[HSE06 on r2SCAN geometries] non-crystalline In-Zn oxide of metal composition In:Zn = 1:3, In atom (bonded to 4 O; to 5 O without the defect; 2.65 Å from the defect) at an O vacancy holding one H (charge +1; as H on metal; the missing O was bonded to 1 In and 3 Zn; nearest metals Zn at 1.9 Å, Zn at 1.9 Å, Zn at 2.5 Å, In at 2.7 Å and In at 3.3 Å) (remark: such values missed their lab check, which had only other elements; a learned potential made the glass; the structure isn't a minimum in HSE06): C_Q (e²qQ/h) of ¹¹⁵In = -258 MHz
[r2SCAN-D4//ωB97X-D3(BJ)] the gas-phase dissociative electron attachment e⁻ + CH2CHO → CH2=C=O⁻ + H, parent molecule: vinoxy radical (remark: not checked against measurements): thermodynamic threshold energy at 0 K = 1.77 eV
[r2SCAN+rVV10] pristine tungsten (110) substrate, Hf atom (in C10H10Hf; bonded to 8 C, and to 4 W of the surface) of reacted HfCp2Me2 (split into C10H10Hf (on W) and 2 × CH3 (on W)), adsorbed at an areal density of 0.88/nm² (remark: other products may be lower): shortest Hf–C bond = 2.44 angstrom, longest Hf-C bond distance = 2.71 angstrom, min. Hf-W bond length (to surface) = 2.88 angstrom, longest adsorbate–surface Hf–W bond = 3.26 angstrom, vertical position with respect to the top non-H surface atom prior to adsorption = 2.4 angstrom
[r2SCAN on HSE06 geometries] diamond cubic Si (Fd-3m), (C_{Si} + Co_{i}) complex, charge state 0, total spin 1/2, approximate point group C2v: net unpaired spin on all carbon atoms combined = -0.03 electrons, net unpaired spin on all cobalt atoms combined = 1.00 electrons, net unpaired spin on all silicon atoms combined = 0.03 electrons
[transition-state theory on HSE06-D3(BJ)//r2SCAN+rVV10 with a CCSD(T) cluster correction] amorphous SiO2 with 4.1 F per nm², etch step (*O)2SiF2 + FNO(g) → (*O)SiF3 + *ONO (FNO breaking the Si-O back bond), at the Si that starts bonded to F at 1.56, F at 1.58, O at 1.60 and O at 1.61 Å, whose 1.61 Å bond breaks, 1.45 nm² cell (remark: r2SCAN+rVV10 missed its lab check on barriers; a lower path may exist; one patch of a glass that a learned potential made; one site of one small amorphous model; the surface is metastable, as it has a lower form): log10 of the elementary-step rate per free surface site in s⁻¹ from the gas at p = 1 Torr and T = 25 °C = -2.2, log10 of the elementary-step rate per free surface site in s⁻¹ from the gas at p = 1 Torr and T = 250 °C = -0.8, log10 of the elementary-step rate per free surface site in s⁻¹ from the gas at p = 1 Torr and T = 600 °C = 0.1, common logarithm of the rate coefficient in s⁻¹ for crossing the barrier from the adsorbed state at 25 °C = 4.2, common logarithm of the rate coefficient in s⁻¹ for crossing the barrier from the adsorbed state at 250 °C = 7.1, common logarithm of the rate coefficient in s⁻¹ for crossing the barrier from the adsorbed state at 600 °C = 8.6
[r2SCAN+rVV10 on rescaled rev-vdW-DF2 geometries] single In_Al defect in the first atomic layer of RhAl(110) (Al/Rh termination) (remark: the same calculation in rev-vdW-DF2 missed its lab check on pure metals): substitutional impurity formation energy (μ_In set by gaseous InH3 minus 3/2 H2, μ_Al by bulk solid Al) = -1.75 eV, energy of the impurity at this site relative to the same kind of site 4.3 Å deep (negative means more stable here) = -1.69 eV
[vdW-DF2] Pt(MeCp)Me3 adsorbed on Ir(111), with a quarter layer of O in fcc hollows (2×2), associative (non-dissociative) adsorption at 0.98 nm⁻² (remark: not checked against measurements): adsorption energy, negative when adsorption is favourable = -0.81 eV
[r2SCAN+rVV10] one rhodium atom on an unsupported 1T-TiS2 monolayer with two sulfur vacancies, one on each side, at the closest possible distance, at the transition state for crossing the sheet (remark: the spin state depends on the k-mesh): Hirshfeld spin population of Rh, N↑ − N↓ = 0.31 Bohr magnetons, total spin moment of the cell = 2.03 Bohr magnetons
[optB88-vdW//rev-vdW-DF2] reaction cyclo[C(CHC)CHCHCHCH]* → CHCHCHC(CH)CHC* on Rh(111) precovered with 4.0 CO per nm², slab area 1.01 × 10⁻¹⁴ cm² per cell (remark: not checked against measurements): ΔE of reaction with adsorbates at infinite separation = 0.74 eV
[transition-state theory on rev-vdW-DF2//r2SCAN+rVV10] non-crystalline TiO2 with 4.1 surface OH groups per square nanometer, reaction O-[C4H12NSi]* + MoCl5 → O-MoCl4* + [C4H12NSi]Cl* at a full inhibitor layer of bis(dimethylamino)dimethylsilane (bound by SiMe2(NMe2)2 + H* → SiC4H12N* + C2H7N; 2.0 per nm²), less one molecule per cell,, supercell area 1.46 nm², p_gas = 10 Pa (remark: not checked against measurements; an unconfirmed saddle; one patch of a glass that a learned potential made; the product can fall back, so it assumes a further step that takes 1 s; with estimated vibrations): common logarithm of the net per-site reaction rate in s⁻¹ at 250 °C, competition from other reactions ignored = -8.3, common logarithm of the net per-site reaction rate in s⁻¹ at 400 °C, competition from other reactions ignored = -9.6, common logarithm of the net per-site reaction rate in s⁻¹ at 550 °C, competition from other reactions ignored = -10.4
[r2SCAN+rVV10] TiO2 in the rutile structure with Nd on 2 of the Ti sites and 1 O site left vacant in 12 formula units, lowest in energy of the arrangements tried, relaxed to σij = 0, P1 space group, indexed on the ideal rutile cell with a ≤ b (remark: not checked against measurements; the rutile cell is partly reconstructed; the rutile cell can't hold a distortion that may lower it; an anion lies between two sites, so this means little; the cell is polar, so this may be a frozen ferroelectric's response; undoped rutile TiO2 comes out much too soft; includes local shifts around the defects): P_ionic from formal oxidation states = 23.6 μC cm⁻²
[B2GP-PLYP-D3(BJ)//ωB97X-D3(BJ)] gas-phase DI process SnH2(NH2) + e⁻ → NH2 + [SnH2]⁺ (loosely bound adduct of its fragments) + 2 e⁻ (remark: not checked against measurements): thermodynamic threshold energy at 0 K = 9.67 eV